Crystal, Space group, Method, Field gradient Vzz (Sr) [×10²¹ V/m²], Field gradient's asymmetry (Sr), Quadrupole coupling size (Sr) [MHz], Highest NQR line (Sr) [MHz]
SrTi8S16, P-3m1, r2SCAN+rVV10, -7.76, 0.00, 57.2, 9.54